Calculated properties

1. t-VLaO4, Er on the La site (Er_{La}), 1 of 6 replaced: GGA-PBEsol unit-cell parameter a 7.381 Å, lattice constant c 6.439 Å, mean dopant–neighbour distance over the 8 closest atoms 2.397 Å, atomic volume change ΔΩ/Ω0 -2.104 %